{"compound": "[La(C4H5O6)(H2O)7]2+ cation in aqueous media", "system": "square antiprismatic, singlet, ligand bound by 1 carboxyl O, protonated at alcohol O ×2 and carboxyl O; ligand, in any protonation state: L-tartrate", "method": "ωB97M-V/SMD//B3LYP-D4 with no outer waters", "IAO charge on La [e]": 1.77, "IAO charge on the L-tartrate ligand [e]": -0.60, "average IAO charge per water ligand [e]": 0.12, "net atomic charge of the most positive H from IAO population analysis [e]": 0.429}